Cs2NiCl5 [I4mm] | DFT (LDA) | largest spin moment on one atom: 0.600 μB
dolomite-type CaCoC2O6 | r2SCAN+rVV10 | largest spin moment on one atom: 2.664 μB
In3Al2P4Sb [Cm], neutral In-site vacancy (site 3 of 3), periodic cell with 30 atoms | optB86b-vdW | largest spin moment on one atom: 0.266 μB
MgMnSi [P4/nmm], (100) surface, 7.6 Å film | HSEsol (remark: doubtful: the result may owe much to the strain of another method's geometry) | largest spin moment on one atom: 3.703 μB